Simulation summary

Task: estimate the HSE06 on r²SCAN geometries result for rutile GeO2 (P42/mnm) with W on 4.17% of the Ge sites (1.5×10²¹ cm⁻³) (periodic array of neutral dopants, at the undoped r2SCAN lattice, site symmetry mmm, no spin-orbit coupling) (remark: not checked against measurements; another form is close in energy, and other methods may prefer it).
Answer: W contribution to the conduction band minimum 0.6 % and CBM exchange splitting ΔEex (minority − majority) 0.020 eV